Computed values

rigid-ion Morse (force field) gives ordered Sn0.5Si0.5O2 in Cmmm, No. 65 (+0.5% uniaxial strain along [100]) a total energy per atom referenced to zero strain of 0.242 meV/atom and a uniaxial stress (tension positive) of 1.536 GPa.

Stillinger-Weber (force field) gives Hg6ZnSeTe6 in R3m, No. 160 (+2% biaxial strain in the (0001) plane) a total energy per atom referenced to zero strain of 5.913 meV/atom and a mean in-plane stress (negative in compression) of 1.452 GPa.

PBE predicts that KLaPdO3 in C2/m, No. 12 (+0.8% biaxial strain in the (010) plane) has a total energy per atom referenced to zero strain of 0.717 meV/atom and a mean in-plane stress (negative in compression) of 1.071 GPa.

PBE gives 2H-copper gallium oxide in P63/mmc, No. 194 (-1.5% biaxial strain in the (0001) plane, other dimensions held) a total energy per atom referenced to zero strain of 5.372 meV/atom and a mean in-plane stress (negative in compression) of -4.813 GPa.

PET-OMAD-S (machine-learned potential) gives W3AlC2 in P63/mmc, No. 194 (+1.12% shear strain between [11-20] and [0001]) a total energy per atom referenced to zero strain of 0.568 meV/atom and a shear component of the stress tensor of 1.332 GPa.

PBEsol gives SnGe5Se6 in Pm, No. 6 (+1% biaxial strain in the (001) plane, other dimensions held) a total energy per atom referenced to zero strain of 1.914 meV/atom and a mean in-plane stress (negative in compression) of 1.298 GPa.

PET-OMat-S (machine-learned potential) predicts that Ti4CN3 in Cmmm, No. 65 (+0.8% biaxial strain in the (010) plane) has a total energy per atom referenced to zero strain of 2.190 meV/atom and a mean in-plane stress (negative in compression) of 4.385 GPa.

LDA predicts that beta-silver bismuth selenide (+3.6% uniaxial strain along [11-20]) has a total energy per atom referenced to zero strain of 5.974 meV/atom and a uniaxial stress (tension positive) of 2.278 GPa.